InGaZnO4 quenched into the amorphous state at 270 K ps⁻¹, O atom (bonded to 2 In and 1 Zn; 2.67 Å from the defect) at interstitial H (charge -1; as H on metal; nearest metals Zn at 1.7 Å, In at 1.8 Å, Ga at 3.0 Å, Zn at 3.0 Å and Ga at 3.5 Å) by LAK on r²SCAN geometries (remark: such values missed their lab check; a learned potential made the glass; usually not the lowest form at this charge) => ¹⁷O QCC (C_Q) 4.75 MHz
amorphous In-Ga-Zn oxide (In:Ga:Zn = 1:1:2), O atom (bonded to 3 In and 1 Zn; to 2 In and 2 Zn without the defect; 2.75 Å from the defect) at interstitial H (charge -1; as H on metal; nearest metals In at 1.8 Å, In at 2.0 Å, In at 2.9 Å, Zn at 3.0 Å and Zn at 3.0 Å) by LAK on r²SCAN geometries (remark: such values missed their lab check; a learned potential made the glass; usually not the lowest form at this charge; includes a lasting rearrangement of the glass) => ¹⁷O QCC (C_Q) -2.79 MHz
a-In–Ga–Zn–O with cation ratio In:Ga:Zn = 2:1:1, O atom (bonded to 1 In, 1 Ga and 1 Zn; 3.97 Å from the defect) at an O vacancy holding one H (charge +1; as H on metal; the missing O was bonded to 1 Ga and 2 Zn; nearest metals Ga at 1.9 Å, Zn at 2.0 Å, Zn at 2.8 Å, Zn at 3.0 Å and Zn at 3.3 Å) by LAK on r²SCAN geometries (remark: such values missed their lab check; a learned potential made the glass) => ¹⁷O QCC (C_Q) 4.80 MHz
amorphous ternary oxide containing indium and gallium in a mole ratio of 1 to 1, O atom (bonded to 2 In and 2 Ga; 2.82 Å from the defect) at an O vacancy holding one H (charge +1; as H on metal; the missing O was bonded to 3 In; nearest metals In at 2.0 Å, In at 2.2 Å, In at 2.5 Å, Ga at 3.4 Å and In at 3.4 Å) by DFT-r2SCAN (remark: such values missed their lab check; a learned potential made the glass) => ¹⁷O QCC (C_Q) 2.63 MHz, electric-field-gradient (EFG) asymmetry η 0.59
a-In–Ga–Zn–O with cation ratio In:Ga:Zn = 5:1:6, O atom (bonded to 1 In, 1 Ga and 1 Zn at 1.82 to 2.12 Å), quenched sample no. 4, free of defects by HSE06 on r²SCAN geometries (remark: such values missed their lab check; a learned potential made the glass) => ¹⁷O QCC (C_Q) 5.17 MHz
amorphous ternary oxide containing indium and gallium in a mole ratio of 3 to 1, O atom (bonded to 3 In at 2.05 to 2.08 Å), quenched sample no. 3, free of defects by DFT-r2SCAN (remark: such values missed their lab check; a learned potential made the glass) => ¹⁷O QCC (C_Q) 5.15 MHz, electric-field-gradient (EFG) asymmetry η 0.60
amorphous ternary oxide containing indium and zinc in a mole ratio of 1 to 3, O atom (bonded to 1 In and 3 Zn at 1.96 to 2.13 Å), quenched sample no. 1, free of defects by HSE06 on r²SCAN geometries (remark: such values missed their lab check; a learned potential made the glass) => ¹⁷O QCC (C_Q) -3.68 MHz
amorphous ternary oxide containing gallium and zinc in a mole ratio of 2 to 1, O atom (bonded to 2 Ga and 2 Zn; 3.61 Å from the defect) at an O vacancy holding one H (charge -1; as H on metal; the missing O was bonded to 3 Ga; nearest metals Ga at 1.9 Å, Ga at 1.9 Å, Ga at 2.3 Å, Zn at 3.2 Å and Ga at 3.3 Å) by HSE06 on r²SCAN geometries (remark: such values missed their lab check; a learned potential made the glass; metals trap two of the electrons, and in HSE06 such forms are almost never as stable as charge +1; the sign means little, as η is near 1) => ¹⁷O QCC (C_Q) -3.10 MHz